Simulation summary

PBEsol + defect scattering theory predicts that tetragonal TaAl3 in I4/mmm, tetragonal (Al3Ti-type structure) (remark: not checked against measurements; only the initial slope, as a whole at.% may add far less; may not be converged with the cell's size; spin-orbit coupling would change it) has a ρ0 per at.% excess Ta (dilute limit, Ta_Al antisite, Wyckoff position 2b) of 85.0 uOhm cm.
RPBE + defect scattering theory predicts that tetragonal Ta2Si in I4/mcm, tetragonal (remark: not checked against measurements; this defect holds the excess only above a site fraction of about 2e-05 at 400 °C; spin-orbit coupling would change it) has a dilute-limit residual resistivity increase per at.% of excess Ta, off-stoichiometry accommodated by Ta antisites on the Si sublattice of 60.5 uOhm cm.
r2SCAN + defect scattering theory gives hexagonal TaSi2 in P6_222, hexagonal (remark: not checked against measurements; this defect holds the excess only below a site fraction of about 4e-10 at 400 °C) a residual resistivity per at.% excess Ta in the dilute limit, with Si vacancies as the compensating defect of 139 uOhm cm.